With r2SCAN molecular dynamics, we obtain for a recoiling O atom in InGaZnO4 (layered, Ga/Zn-ordered structure, axes b < a < c, bonded to 2 Ga and 2 Zn, 182-atom cell at 0 K, kicked along [0.54 1 0.46], 52° from pointing at a bonded neighbour, on a line that passes 1.1 Å from the In atom 4.6 Å ahead, one trajectory after a recoil of 14.3 eV) (remark: may be off, as a trajectory didn't conserve energy well; may depend on the k-points and the cell's size) a ΔE_pot at 28.82 fs (relative to the pristine crystal) of 9.55 eV, a ΔE_pot at 42.84 fs (relative to the pristine crystal) of 9.77 eV, a ΔE_pot at 62.3 fs (relative to the pristine crystal) of 9.62 eV, a ΔE_pot at 95.16 fs (relative to the pristine crystal) of 10.30 eV, a ΔE_pot at 140.16 fs (relative to the pristine crystal) of 10.39 eV and a ΔE_pot at 207.66 fs (relative to the pristine crystal) of 9.18 eV.
With ωB97M-V/SMD//B3LYP-D4, we obtain for the breaking of the Si–N bond by an aqueous H2F3⁻ ion in a Si(OSiH3)2(NH2)-NHSiH3 cluster representing silicon oxynitride (with 3 extra explicit water molecules and 1 M etchant, via an associative route) (remark: this method missed its lab check; probably overstates the barrier, as another protonated group would leave first; ωB97M-V's Si-N barriers are far below those from measured etch rates) a maximum Gibbs energy rise from the reactants or any minimum to a later transition state at 25 °C of 49.6 kJ/mol and a log10 of the Eyring rate constant per bond (s⁻¹) at 25 °C and 1 M etchant of 4.1.
Calculations on C_i near the a-HfO2/a-InGaZn4O7 interface (depth 0.4 Å in amorphous HfO2 measured from interface 2, bonds to 3 O in the +4 charge state and to 2 O and 1 Zn in the +2 state) with HSE06 (remark: one site in one model) yield a M_tot (spin) for charge state +3 of 1 μ_B, a shortest bond length of the C atom, to O, charge state +3 of 1.307 Å, a net atomic charge on the C atom from IAO population analysis, charge state +3 of 0.46 e and a max. Hirshfeld spin per atom (C, q = +3) of 0.50 μ_B.
Calculations on one impact of a neutral 25 eV Ar atom on β-Si3N4(0001) with 6.0 NH2/nm² and 6.0 NH/nm² after substituting F for 4.0 NH2/nm² (incident along the normal, aimed at a point 0.1 Å from the highest Si atom, on a line that passes 0.54 Å from H 0.8 Å above the top and 0.95 Å from N at the top, slab at 0 K, at the moment of the greatest force on the projectile) with PBEsol on r2SCAN geometries (remark: not checked against measurements; one trajectory, not a mean) yield an E_pot − E_pot(slab at rest, projectile at ∞) of 13.92 eV.
With r2SCAN+rVV10, we obtain for a single adatom of Pt at a step of type A (square microfacet) on Zr(0001) (remark: this method missed its lab check on metal adatoms; the slab's magnetism may be an artefact) an adsorption energy of the adatom attached to the step from the lower terrace, free-atom reference (negative = bound) of -8.280 eV.
Calculations on Zn interstitial migration in V2AlC [P6_3/mmc, hexagonal] with r2SCAN (remark: not checked against measurements) yield a migration energy in the (001) plane of 0.48 eV, an upper limit on the migration energy for diffusion in all three dimensions of 6.91 eV and a dissolution energy of Zn at the rate-limiting saddle point (reference: bulk zinc) of 3.29 eV.
Calculations on gas-phase oxidative addition of HI at Ir(C2H4)(acac) to form IrH(C2H4)(acac)I (acac: acetylacetonate) with PW6B95-D3(BJ)//ωB97X-D3(BJ) (remark: the same calculation in ωB97M-V missed its lab check on transition metals' reaction enthalpies) yield an enthalpy change of the reaction at 298 K of -221.4 kJ/mol.
With r2SCAN, we obtain for Ga_Al at a perfect a-type screw dislocation in the basal plane in AlN [P6_3mc, hexagonal] (Burgers vector 1/3⟨11-20⟩, line along ⟨11-20⟩, core structure: shuffle set, in the middle of a six-membered ring, one defect per 12.4 Å of line) (remark: this method missed its lab check in Si) a defect–dislocation interaction energy at defect charge q = 0, with attraction counted as positive of 0.24 eV.
Calculations on substitutional Mo (on Ti) at the (131) twin interface in Strukturbericht C54 TiSi2 (1.37 at./nm² of solute, a < b < c) with PBEsol + Landauer transport (remark: the same calculation in r2SCAN missed its lab check on pure metals' clean boundaries; the solute hardly binds there; the solute's site lies off the boundary plane; may not be converged) yield a solute contribution to the specific grain boundary resistance of 0.31 fΩ m², an ASR (area-specific resistance) of 2.23 fΩ m², a mean probability of electron backscattering at the interface of 58.2 % and an area-normalised Landauer conductance, G/A of 0.2606 ×10¹⁵ S/m².
Calculations on gaseous MoBr5 (name: molybdenum pentabromide) with binary-encounter-Bethe (BEB) theory on Hartree-Fock orbitals with an ωB97M-V threshold (remark: not checked against measurements; its ionization threshold is unsure) yield an electron-impact total ionization cross section (TICS) at 10 eV of 0.0669 Å².
With ωB97M-V/C-PCM//B3LYP-D4, we obtain for aqueous-phase scission of the yttrium–oxygen bond in YF2(H2O)-OY(OH)2(H2O) (a molecular model for Y2O3) by H3PO4 (3 additional explicit water molecules, 1 M etchant, pathway in which the metal first binds the incoming group) (remark: this method missed its lab check; includes the metal's uptake of water; the metal may hold too few waters; forms with a further bridge, which can be much lower, were left out) a free energy of the pre-reaction complex with respect to the isolated reactants at 25 °C of -172.5 kJ/mol, a Gibbs free energy of the first transition state (Y-O bond formation) relative to the separated reactants at 25 °C of -174.0 kJ/mol, a Gibbs energy change at 25 °C from the separated reactants to the first intermediate (bond uncleaved, metal bearing a new group other than water) of -227.0 kJ/mol, a ΔG of TS2 vs. separated reactants (Y–O formation, 25 °C) of -218.3 kJ/mol, a Gibbs free energy of the second intermediate (bond intact, new non-water ligand on the metal) relative to the separated reactants at 25 °C of -242.4 kJ/mol and a G(product complex) − G(separated reactants) at 25 °C of -178.7 kJ/mol.
Calculations on the reactant complex of the gas-phase abstraction Al(CH3CH(CH3)O)(CH3)2 + Br → Al(CH3CH(CH2)O)(CH3)2 + HBr (calculated as a doublet) with ωB97M-V//ωB97X-D3(BJ) (remark: not checked against measurements) yield a H(298 K) − ΣH(free reactants, 298 K) of -114.9 kJ/mol.